- ZrMgN2 (R-3m), -1% biaxial strain in the (0001) plane: GW (G0W0@r2SCAN) computed band-gap energy 1.8 eV
- Hf2Ba3O7 (I4/mmm), +0.75% biaxial strain in the (100) plane: optB86b-vdW computed band-gap energy 3.6 eV